formula, system, functional, arsenic-75 quadrupolar coupling constant C_Q [MHz], asymmetry parameter η, N↑ − N↓ in the atom's Voronoi cell [electrons], atomic s spin population ρ_s (PAW sphere) [electrons], local p-channel spin population (PAW-sphere projection) [electrons]
gallium monoarsenide, "substitutional Mn impurity at the Ga site, charge -1, spin 5/2, about Td symmetry, nucleus: As with 4 Ga at 2.44 to 2.45 Å, 6.2 Å from the atom with the most spin, mean of 12 alike", HSE06, -10.3, 0.15, 0.006, 0.001, 0.003